Compound; System; Method; Remark; Result
indium zinc oxide (amorphous, 5 In per 1 Zn); "O atom (bonded to 4 In; 3.08 Å from the defect) at interstitial H (charge +1; as a hydroxyl; nearest metals In at 2.5 Å, In at 2.6 Å, In at 2.7 Å, In at 2.8 Å and Zn at 2.9 Å)"; LAK on r2SCAN geometries; "such values missed their lab check; a learned potential made the glass"; quadrupole coupling C_Q of ¹⁷O -1.37 MHz
amorphous In-Ga-Zn oxide (In:Ga:Zn = 3:1:1); O atom (bonded to 3 In at 1.99 to 2.13 Å), defect-free, quenched sample 6; r2SCAN with semicore states; "such values missed their lab check; a learned potential made the glass; the sign means little, as η is near 1"; quadrupole coupling C_Q of ¹⁷O 4.61 MHz
amorphous In-Ga-Zn-O (In:Ga:Zn = 1:4:1); "O atom (bonded to 2 In and 2 Ga; to 1 In and 2 Ga without the defect; 2.99 Å from the defect) at interstitial H (charge -1; as a hydroxyl; nearest metals Ga at 2.4 Å, Ga at 2.7 Å, In at 2.8 Å, In at 3.0 Å and Ga at 3.1 Å)"; HSE06 on r2SCAN geometries; "such values missed their lab check; a learned potential made the glass; metals trap two of the electrons, and in HSE06 such forms are almost never as stable as charge +1"; quadrupole coupling C_Q of ¹⁷O 2.30 MHz
indium zinc oxide (amorphous, 1 In per 2 Zn); "O atom (bonded to 1 In and 2 Zn; 3.73 Å from the defect) at an O vacancy holding two H (charge +2; as one H on metal and a hydroxyl; the missing O was bonded to 2 In and 2 Zn; nearest metals In at 2.1 Å, Zn at 2.1 Å, Zn at 2.4 Å, In at 2.8 Å and Zn at 3.0 Å)"; r²SCAN; "such values missed their lab check; a learned potential made the glass"; "quadrupole coupling C_Q of ¹⁷O -3.00 MHz; field-gradient asymmetry η 0.57"
amorphous In-Ga oxide (In:Ga = 1:1); "O atom (bonded to 2 In and 2 Ga; 3.58 Å from the defect) at an O vacancy (charge +2; the missing O was bonded to 2 In and 1 Ga; nearest metals In at 1.9 Å, In at 2.3 Å, Ga at 2.6 Å, Ga at 3.1 Å and In at 3.2 Å)"; LAK on r2SCAN geometries; "such values missed their lab check; a learned potential made the glass"; quadrupole coupling C_Q of ¹⁷O 2.41 MHz
amorphous In-Ga-Zn-O (In:Ga:Zn = 2:1:3); "O atom (of a hydroxyl; neighbours Zn at 2.00 Å (which has 4 O), In at 2.14 Å (5 O), In at 2.15 Å (5 O); H at 0.980 Å; 0.98 Å from the defect) at an O vacancy with two H 3.6 and 3.9 Å away (charge +2; as one H on metal and a hydroxyl; the missing O was bonded to 1 In and 3 Zn; the metals nearest to the vacant site are Zn at 1.7 Å, Zn at 2.2 Å, Zn at 2.2 Å, In at 2.5 Å and Zn at 3.0 Å)"; LAK on r2SCAN geometries; "such values missed their lab check; a learned potential made the glass"; "quadrupole coupling C_Q of ¹⁷O -5.89 MHz; field-gradient asymmetry η 0.11"
amorphous In-Ga-Zn-O (In:Ga:Zn = 2:3:1); "O atom (bonded to 2 In and 1 Ga; 3.62 Å from the defect) at interstitial H (charge +1; as a hydroxyl; nearest metals Ga at 2.3 Å, Ga at 2.6 Å, In at 2.6 Å, In at 3.0 Å and Ga at 3.0 Å)"; r²SCAN; "such values missed their lab check; a learned potential made the glass"; "quadrupole coupling C_Q of ¹⁷O 4.93 MHz; field-gradient asymmetry η 0.29"
amorphous In-Ga-Zn oxide (In:Ga:Zn = 1:1:2); "O atom (bonded to 3 In; 3.20 Å from the defect) at an O vacancy (charge +2; the missing O was bonded to 2 In and 1 Ga; nearest metals In at 2.3 Å, In at 2.3 Å, Ga at 3.2 Å, Ga at 3.3 Å and Ga at 3.3 Å)"; r²SCAN; "such values missed their lab check; a learned potential made the glass; includes a lasting rearrangement of the glass"; "quadrupole coupling C_Q of ¹⁷O 4.52 MHz; field-gradient asymmetry η 0.44"
indium gallium oxide (amorphous, 1 In per 2 Ga); O atom (bonded to 1 In and 2 Ga at 1.89 to 2.20 Å), defect-free quenched configuration #3; r2SCAN with semicore states; "such values missed their lab check; a learned potential made the glass"; quadrupole coupling C_Q of ¹⁷O 4.63 MHz
amorphous In-Ga-Zn-O (In:Ga:Zn = 1:2:1); "O atom (bonded to 1 In, 1 Ga and 2 Zn; 3.35 Å from the defect) at interstitial H (charge +1; as a hydroxyl; nearest metals Ga at 2.5 Å, In at 2.7 Å, In at 3.0 Å, Zn at 3.0 Å and Ga at 3.1 Å)"; LAK on r2SCAN geometries; "such values missed their lab check; a learned potential made the glass"; quadrupole coupling C_Q of ¹⁷O -0.78 MHz
gallium zinc oxide (amorphous, 2 Ga per 1 Zn); "O atom (bonded to 2 Ga and 1 Zn; 2.88 Å from the defect) at interstitial H (charge -1; as a hydroxyl; nearest metals Ga at 2.5 Å, Ga at 2.7 Å, Ga at 3.1 Å, Ga at 3.3 Å and Ga at 3.3 Å)"; HSE06 on r2SCAN geometries; "such values missed their lab check; a learned potential made the glass; metals trap two of the electrons; includes a lasting rearrangement of the glass"; quadrupole coupling C_Q of ¹⁷O 5.02 MHz
amorphous In-Ga-Zn-O (In:Ga:Zn = 3:1:2); "O atom (bonded to 1 In and 4 Zn; 2.88 Å from the defect) at an O vacancy holding two H (charge 0; as two H on metals; the missing O was bonded to 2 In, 1 Ga and 1 Zn; nearest metals In at 2.0 Å, In at 2.2 Å, Ga at 2.3 Å, Zn at 2.8 Å and Ga at 3.3 Å)"; HSE06 on r2SCAN geometries; "such values missed their lab check; a learned potential made the glass; includes a lasting rearrangement of the glass"; quadrupole coupling C_Q of ¹⁷O 1.25 MHz
gallium zinc oxide (amorphous, 1 Ga per 5 Zn); "O atom (bonded to 1 Ga and 2 Zn; 2.81 Å from the defect) at an O vacancy holding one H (charge +1; as H on metal; the missing O was bonded to 4 Zn; nearest metals Zn at 1.8 Å, Zn at 1.9 Å, Zn at 2.6 Å, Zn at 2.7 Å and Zn at 3.1 Å)"; r²SCAN; "such values missed their lab check; a learned potential made the glass"; "quadrupole coupling C_Q of ¹⁷O 3.57 MHz; field-gradient asymmetry η 0.64"
amorphous In-Ga-Zn oxide (In:Ga:Zn = 1:1:4); "O atom (bonded to 4 Zn; 2.58 Å from the defect) at an O vacancy (charge 0; the missing O was bonded to 4 Zn; nearest metals Zn at 1.6 Å, Zn at 1.9 Å, Zn at 1.9 Å, Zn at 3.0 Å and In at 3.6 Å)"; r²SCAN; "such values missed their lab check; a learned potential made the glass"; "quadrupole coupling C_Q of ¹⁷O 1.48 MHz; field-gradient asymmetry η 0.79"
indium zinc oxide (amorphous, 1 In per 5 Zn); O atom (bonded to 4 Zn at 1.94 to 2.14 Å), defect-free quenched configuration #4; LAK on r2SCAN geometries; "such values missed their lab check; a learned potential made the glass"; quadrupole coupling C_Q of ¹⁷O 1.19 MHz
indium gallium oxide (amorphous, 3 In per 1 Ga); "O atom (bonded to 4 In; 3.28 Å from the defect) at interstitial H (charge -1; as H on metal; nearest metals In at 1.8 Å, In at 1.9 Å, Ga at 2.8 Å, In at 3.1 Å and In at 3.4 Å)"; HSE06 on r2SCAN geometries; "such values missed their lab check; a learned potential made the glass; usually not the lowest form at this charge"; quadrupole coupling C_Q of ¹⁷O 3.04 MHz
gallium zinc oxide (amorphous, 1 Ga per 2 Zn); "O atom (bonded to 2 Ga and 1 Zn; 3.06 Å from the defect) at interstitial H (charge -1; as H on metal; nearest metals Zn at 1.6 Å, Zn at 1.7 Å, Zn at 2.9 Å, Zn at 3.1 Å and Ga at 3.2 Å)"; r²SCAN; "such values missed their lab check; a learned potential made the glass; usually not the lowest form at this charge"; "quadrupole coupling C_Q of ¹⁷O 3.99 MHz; field-gradient asymmetry η 0.45"
a-InGaZnO4 (low density, 4.75 g/cc); "O atom (bonded to 2 Ga and 1 Zn; 3.04 Å from the defect) at interstitial H (charge -1; as a hydroxyl; nearest metals Zn at 2.6 Å, Zn at 2.7 Å, In at 3.0 Å, Ga at 3.5 Å and In at 3.8 Å)"; LAK on r2SCAN geometries; "such values missed their lab check; a learned potential made the glass; the structure isn't a minimum in HSE06; metals trap two of the electrons, and in HSE06 such forms are almost never as stable as charge +1; includes a lasting rearrangement of the glass"; quadrupole coupling C_Q of ¹⁷O 5.06 MHz
amorphous In-Ga-Zn-O (In:Ga:Zn = 4:1:1); "O atom (bonded to 1 In, 1 Ga and 1 Zn; 3.41 Å from the defect) at an O vacancy (charge 0; the missing O was bonded to 2 In and 1 Ga; nearest metals Ga at 1.6 Å, In at 1.8 Å, In at 2.5 Å, In at 3.3 Å and In at 3.5 Å)"; HSE06 on r2SCAN geometries; "such values missed their lab check; a learned potential made the glass"; quadrupole coupling C_Q of ¹⁷O 5.18 MHz
indium gallium oxide (amorphous, 2 In per 1 Ga); "O atom (bonded to 2 In and 1 Ga; to 3 In and 1 Ga without the defect; 3.06 Å from the defect) at an O vacancy with one H 2.6 Å away (charge -1; as H on metal; the missing O was bonded to 2 In and 1 Ga; the metals nearest to the vacant site are In at 1.4 Å, In at 1.9 Å, Ga at 2.2 Å, In at 3.4 Å and In at 3.4 Å)"; HSE06 on r2SCAN geometries; "such values missed their lab check; a learned potential made the glass; metals trap two of the electrons, and in HSE06 such forms are almost never as stable as charge +1; the sign means little, as η is near 1"; quadrupole coupling C_Q of ¹⁷O 4.97 MHz
amorphous In-Zn oxide (In:Zn = 1:3); "O atom (bonded to 4 Zn; 2.90 Å from the defect) at an O vacancy holding one H (charge +1; as H on metal; the missing O was bonded to 1 In and 3 Zn; nearest metals Zn at 1.7 Å, Zn at 2.2 Å, In at 2.2 Å, Zn at 2.5 Å and Zn at 3.2 Å)"; HSE06 on r2SCAN geometries; "such values missed their lab check; a learned potential made the glass"; quadrupole coupling C_Q of ¹⁷O -2.76 MHz
amorphous In-Ga-Zn oxide (In:Ga:Zn = 5:1:3); "O atom (bonded to 2 In and 2 Zn; 3.23 Å from the defect) at interstitial H (charge -1; as H on metal; nearest metals In at 1.8 Å, In at 1.9 Å, Zn at 2.7 Å, Zn at 3.4 Å and In at 3.4 Å)"; r²SCAN; "such values missed their lab check; a learned potential made the glass; usually not the lowest form at this charge; includes a lasting rearrangement of the glass; the sign means little, as η is near 1"; "quadrupole coupling C_Q of ¹⁷O -2.28 MHz; field-gradient asymmetry η 0.98"
amorphous Ga-Zn oxide (Ga:Zn = 1:1); "O atom (bonded to 2 Ga and 1 Zn; 2.69 Å from the defect) at interstitial H (charge +1; as a hydroxyl; nearest metals Zn at 2.2 Å, Ga at 2.3 Å, Zn at 2.4 Å, Zn at 2.6 Å and Ga at 2.6 Å)"; HSE06 on r2SCAN geometries; "such values missed their lab check; a learned potential made the glass"; quadrupole coupling C_Q of ¹⁷O 6.33 MHz
indium zinc oxide (amorphous, 2 In per 1 Zn); "O atom (bonded to 3 In and 1 Zn; 3.56 Å from the defect) at an O vacancy (charge +2; the missing O was bonded to 4 In; nearest metals In at 2.4 Å, In at 2.4 Å, In at 2.7 Å, In at 2.9 Å and Zn at 3.6 Å)"; r²SCAN; "such values missed their lab check; a learned potential made the glass"; "quadrupole coupling C_Q of ¹⁷O 3.00 MHz; field-gradient asymmetry η 0.27"
gallium zinc oxide (amorphous, 5 Ga per 1 Zn); O atom (bonded to 2 Ga and 1 Zn at 1.81 to 2.00 Å) (the lower in coupling of 2 such), defect-free quenched configuration #8; LAK on r2SCAN geometries; "such values missed their lab check; a learned potential made the glass"; quadrupole coupling C_Q of ¹⁷O -2.69 MHz
amorphous In-Ga-Zn-O (In:Ga:Zn = 1:3:6); "O atom (bonded to 2 Ga and 2 Zn; 3.44 Å from the defect) at an O vacancy (charge 0; the missing O was bonded to 1 Ga and 3 Zn; nearest metals Ga at 1.6 Å, Zn at 1.7 Å, Zn at 1.8 Å, Zn at 2.7 Å and Zn at 3.0 Å)"; LAK on r2SCAN geometries; "such values missed their lab check; a learned potential made the glass"; quadrupole coupling C_Q of ¹⁷O 2.01 MHz
amorphous In-Ga-Zn-O (In:Ga:Zn = 1:3:2); "O atom (bonded to 2 In, 1 Ga and 1 Zn; 2.67 Å from the defect) at an O vacancy holding one H (charge -1; as H on metal; the missing O was bonded to 2 In, 1 Ga and 1 Zn; nearest metals Ga at 2.1 Å, In at 2.2 Å, Zn at 2.2 Å, In at 2.4 Å and Zn at 3.2 Å)"; r²SCAN; "such values missed their lab check; a learned potential made the glass; it may ionize in a larger cell; metals trap two of the electrons, and in HSE06 such forms are almost never as stable as charge +1"; "quadrupole coupling C_Q of ¹⁷O 2.71 MHz; field-gradient asymmetry η 0.55"
indium gallium oxide (amorphous, 1 In per 5 Ga); "O atom (bonded to 3 Ga; 2.65 Å from the defect) at interstitial H (charge -1; as H on metal; nearest metals Ga at 1.6 Å, Ga at 2.1 Å, In at 2.9 Å, Ga at 3.0 Å and Ga at 3.0 Å)"; HSE06 on r2SCAN geometries; "such values missed their lab check; a learned potential made the glass; usually not the lowest form at this charge"; quadrupole coupling C_Q of ¹⁷O 5.19 MHz
glassy In2O3; "O atom (neighbours In at 2.20 Å (which has 4 O), In at 2.23 Å (6 O), In at 2.32 Å (5 O), In at 2.42 Å (5 O); 2.43 Å from the defect) at an O vacancy holding one H (charge +1; as H on metal; the missing O was bonded to 3 In; nearest metals In at 2.1 Å, In at 2.2 Å, In at 2.3 Å, In at 3.1 Å and In at 3.2 Å)"; HSE06 on r2SCAN geometries; "such values missed their lab check; a learned potential made the glass; the sign means little, as η is near 1"; "quadrupole coupling C_Q of ¹⁷O 2.27 MHz; field-gradient asymmetry η 0.95"
amorphous In-Ga-Zn-O (In:Ga:Zn = 3:2:1); O atom (bonded to 4 In and 1 Zn at 2.20 to 2.40 Å), defect-free quenched configuration #3; LAK on r2SCAN geometries; "such values missed their lab check; a learned potential made the glass"; quadrupole coupling C_Q of ¹⁷O -1.69 MHz